{"compound": "asymmetric 104° (2 -3 5)/(-1 0 -1) GB in MnP-type NiSi with interstitial O", "system": "site ranked 111 of 156 from the most stable by a learned potential, 0.79 solute atoms per nm²", "method": "GGA-PBEsol", "remark": "not checked against measurements; may depend on the cell's size", "segregation energy E_seg referenced to the lowest-energy site in bulk NiSi (negative = favorable) [eV]": -0.56}